bilayer of α-In2Se3-type In2S3 (fourfold side up) on α-In2Se3-type In2S3 (fourfold side down) midway between AbBcA BaCcB and AbBcA CbAaC stacking, at 1 GPa vertical pressure, sites listed from the bottom up, capitals for anions / r²SCAN+rVV10 (remark: not checked against measurements; a layer's own planes slip at some shifts, so it may keep its form only by symmetry) / energy (enthalpy) relative to AbBcA BaCcB stacking: 32.50 meV per unit cell / interlayer distance between facing atomic planes: 2.959 angstrom